With PET-MAD-S 1.6 (machine-learned potential), we obtain for LaZrScSi (space group C2/m) (2 + 2 superlattice) a compression modulus of 60 GPa.